According to r2SCAN with spin–orbit coupling, BaAgAuTe$_2$ in Cmme has a valence spin splitting of 0.00 meV, a valence spin splitting coefficient α of 0.00 eV Å, a conduction spin splitting of 0.00 meV and a conduction spin splitting coefficient α of 0.00 eV Å.
At the r2SCAN with spin–orbit coupling level, (NH4)(N3) in Pmna shows a valence spin splitting of 0.00 meV, a valence spin splitting coefficient α of 0.00 eV Å, a conduction spin splitting of 0.00 meV and a conduction spin splitting coefficient α of 0.00 eV Å.